[PBEsol] W2CrMoO12 (Amm2): formation energy = -1.9 eV per atom
[HSE06] In3PSb2 (Cm), neutral point defect Va_P, cell size N_atoms = 30: net spin moment of the cell = 1 μB, largest spin moment on one atom = 0.073 μB
[SCAN] (0 0 1) tetragonal scheelite BiVO4 surface (I4_1/a), thickness t = 11.6 Å (remark: doubtful: it includes the strain energy of another functional's geometry): surface energy = 0.5 J/m²
[r²SCAN] (1 1 0) WSnTe4 surface (Imma), thickness t = 11.1 Å: theoretical band gap = 0.0 eV
[PBE] (11-20) ScAlO3 surface (R-3), thickness t = 5.1 Å: mean distance to the nearest neighbour = 1.877 Å, distance between the film's outermost nuclei = 4.298 Å, shortest distance between two atoms = 1.780 Å
[PET-OMat-S (machine-learned potential)] ordered TaAs0.5P0.5 (P-6m2): formation energy = -0.7 eV per atom
[PBE] ordered Sc0.5Al0.5N (R-3m), point defect Si_Al, 1/7 substitution: theoretical widest gap near the Fermi level = 0.759 eV, theoretical gap between filled and empty levels = 0.000 eV
[PBE] (1 0 0) Sn surface (Imma), thickness t = 5.8 Å: work function = 4.0 eV [experiment: Sn (I41/amd): work function 4.4 eV ((100) face)]
[PBE] Au3In (Pmmn): density of states within about 0.4 eV of the Fermi level = 0.309 states/eV per atom
[rev-vdW-DF2] HfTaNbC3 (P3m1): density of states within about 0.4 eV of the Fermi level = 0.292 states/eV per atom
[PBE] CaIn2Si2 (P2), point defect Ge_Si (5-fold site), 1/12 substitution: density of states within about 0.4 eV of the Fermi level = 0.208 states/eV per atom
[PBE] (10-10) wurtzite GaN surface, thickness t = 5.5 Å (remark: doubtful: it includes the strain energy of another functional's geometry): surface energy = 1.6 J/m²